Computed values

| Compound | Symmetry | System | Functional | Remark | Result |
|---|---|---|---|---|---|
| ordered Na0.5Li0.5VSe1.5S0.5 | C2/m | - | DFT-HSE06 | - | min. V–1NN distance 2.373 angstrom; distance from vanadium to the furthest atom in its first coordination sphere 2.497 angstrom |
| Nb3V | Cmcm | -3% uniaxial strain along [001] | DFT-r2SCAN | doubtful | min. V–1NN distance 2.707 angstrom |
| V2Au | C2/m | - | DFT-r2SCAN | - | min. V–1NN distance 2.466 angstrom; distance from vanadium to the furthest atom in its first coordination sphere 3.177 angstrom |
| Ag2VPO6 | C2/m | - | DFT-HSE06 | - | min. V–1NN distance 1.609 angstrom; distance from vanadium to the furthest atom in its first coordination sphere 1.676 angstrom |